Simulation summary

r²SCAN+rVV10 with HSE06 band edges gives a substitutional N impurity at the S site in BaGeSiS4 in P21/m, monoclinic (4f (0.29, 0.5, 0.59), growth limit minimizing the defect's ΔHf) a formation energy (charge +1, Fermi level at VBM) of 1.60 eV, a formation energy (charge 0, Fermi level at VBM) of 2.48 eV and a formation energy (charge -1, Fermi level at VBM) of 3.64 eV.

DFT-HSE06 gives In3BF6 in Cmcm, orthorhombic a calculated Eg (monolayer) of 2.56 eV.

DFT-HSE06 predicts that sulvanite-type VCu3Te4(100) (half a plane of Cu termination above 2 Te, from the bulk band edges) has an IP of 4.61 eV.

DFT-r2SCAN predicts that ZnP2N4(11-20) in R-3, rhombohedral (ZnP2 termination above 6 N) has an offset of occupied surface levels above the VB edge of 0.92 eV, a depth of empty surface states below the conduction band minimum of 1.82 eV and a mean in-plane tensile surface stress of 0.3 N/m.

r²SCAN+rVV10 gives the (100) surface of Cu3TaTe4 in P-43m (ending in half a plane of Cu over 2 Te) a mean in-plane tensile surface stress of 0.0 N/m.

DFT-r2SCAN predicts that the (001) surface of AgCuCdSiS4 in I-4 (ending in Ag (out of AgCu) over 2 S and, on the other side, ending in Cu (out of AgCu) over 2 S) has a mean surface energy γ of 0.35 J/m^2 and an isotropic part of the mean tensile surface stress of 0.1 N/m.

r²SCAN with HSE06 band edges predicts that a substitutional Al impurity at the Si site in wurtz-stannite MgCu2SiS4 (under the most favorable growth conditions for the defect) has a formation energy with the Fermi level at midgap of -0.06 eV.

DFT-r2SCAN gives WN2(111) in Fd-3m, cubic (half a plane of N termination above W, from the bulk band edges) a CBM depth below vacuum of 5.19 eV.

r²SCAN with HSE06 band edges predicts that N on O's site in MgZn2(AsO4)2 in P21/c (site 4e at 0.21 0.57 0.14, in the growth that favours it most) (remark: further charges may be stable) has a formation energy with the Fermi level at midgap of 3.71 eV.

r²SCAN with HSE06 band edges gives a Ge vacancy defect in pyroxene ZnCaGe2O6 a number of unpaired electrons (q = +2) of 0.00, a number of unpaired electrons (q = +1) of 1, a number of unpaired electrons (q = 0) of 2, a number of unpaired electrons (q = -1) of 1, a number of unpaired electrons (q = -2) of 0.00 and a number of unpaired electrons (q = -3) of 1.

DFT-r2SCAN predicts that Na2MnN4H8(10-1) in P21/c, monoclinic (H termination above H (out of NaNH), NH2 (out of NaN3H3), H, NaN2H (out of NaN3H3), NaN (out of NaNH) and Mn) has a Δz of surface H (positive away from the slab center) of -0.12 angstrom.

r²SCAN+rVV10 with HSE06 band edges predicts that F on S's site in Ge3SeS2 in P21/m (site 2e at 0.95 0.25 0.61, in the growth that favours it most) has a formation energy (charge +1, Fermi level at VBM) of 0.77 eV and a formation energy (charge -1, Fermi level at VBM) of 1.60 eV.

DFT-HSE06 gives the (01-12) surface of PdHfF6 in R-3 (ending in F over 2 F, from the bulk band edges) an IP of 9.63 eV.

DFT-r2SCAN gives a neutral Rb vacancy in Rb6Si10O23 in Amm2 (site 4d at 0 0.12 0.64, Rb-rich) a formation energy E_f of 5.12 eV.

DFT-HSE06 predicts that ordered BaSe0.8S0.2(010) in Immm, orthorhombic (Ba5Se4S termination above Ba5Se4S, from the bulk band edges) has an IP of 4.89 eV.

DD-RSH-CAM predicts that As vacancy in Ca3AsCl3 in Pm-3m (remark: further charges may be stable) has a trap level Et − Ev (2+/+) of 0.90 eV and a trap depth Ec − Et (2+/+) of 2.77 eV.

DFT-r2SCAN gives filled skutterudite Fe4UP12(310) (2 P termination above U (out of UFe2), P, 2 P and 2 Fe, from the bulk band edges) a CBM depth below vacuum of 4.25 eV.

r²SCAN with HSE06 band edges gives Ca2Ge3O8 in C2/m, monoclinic a p-type pinning energy E_pin(p) − E_VBM of 1.05 eV and an EC − EF at the n-type dopability limit of 0.28 eV.

DFT-r2SCAN gives SnNi4Sc(100) in F-43m, cubic (half a plane of Sc termination above 2 Ni) a mean in-plane tensile surface stress of 1.5 N/m.

DFT-r2SCAN gives P in dilute solid solution in Ni8Fe in I4/mmm, tetragonal (remark: it replaces Fe; with a chemical potential of -0.54 eV for the replaced atom) a dissolution energy from the elemental solute of -0.88 eV.

r²SCAN with HSE06 band edges gives a substitutional La impurity at the Ca site in ZrY2CaO6 in R3, rhombohedral a number of unpaired electrons (q = +1) of 0.00, a number of unpaired electrons (q = 0) of 1, a number of unpaired electrons (q = -2) of 1 and a number of unpaired electrons (q = -3) of 2.

DFT-r2SCAN gives a substitutional Si impurity at the Ge site paired with a Ge vacancy defect in argutite (GeO2) (remark: Si_Ge–v_Ge(-4) may not be converged; Si_Ge–v_Ge can rearrange into a lower defect; v_Ge(-4) may not be converged; v_Ge can rearrange into a lower defect) a binding energy of the complex for (Si(Ge)-Vac(Ge)) (q = -4) formed from Si(Ge) (q = 0) + Vac(Ge) (q = -4) (energy released on pairing) of 0.22 eV.

r²SCAN+rVV10 predicts that AgAuBr2Cl2 in C2/c has an energy above hull (E_hull) of 0.0 meV atom⁻¹, an E_coh of 2.53 eV/atom, a density of 5.74 g/cm^3 and a formation energy per atom including spin-orbit coupling of -0.439 eV/atom.

r²SCAN with HSE06 band edges gives ceria (CeO2) in Fm-3m, cubic (remark: only lower bounds) a p-type pinning energy E_pin(p) − E_VBM of 1.55 eV and an EC − EF at the n-type dopability limit of -0.86 eV.